Calculated properties

Ba(O2)3 (#15) by DFT-r2SCAN => net magnetic moment 0.57 μB/atom
Sc4PtTe (#62) by DFT-r2SCAN => net magnetic moment 0.00 μB/atom